DFT results

When a Br atom (in Br3Hf; bonded to Hf; one of 3 alike) of the adsorbed product of the step Si-H* + HfBr4 → Si-HfBr3* + HBr on 2×1-reconstructed Si(100) slab with both atoms of every dimer singly H-terminated (0.85 nm⁻² coverage) is calculated with r2SCAN+rVV10 (remark: the product may have lower forms), the bond length Br-Hf is 2.44 Å and the height above the adsorbate-free surface's top heavy atom is 3.1 Å.
We ran r2SCAN+rVV10 on a Br atom (in Br2HHfS; bonded to Hf; one of 2 alike) of the adsorbed product of the step O-HfBr3* + H2S → O-HfBr2(SH)* + HBr (earlier: HfBr4 binds at O-H and loses Br as HBr) on α-cristobalite SiO$_{2}$(101) slab with single (Q3) silanols at a coverage of 4.9 nm⁻² (0.61 nm⁻² coverage) (remark: the product may have lower forms) and found that its bond length Br-Hf is 2.48 Å and its height above the adsorbate-free surface's top heavy atom is 2.8 Å.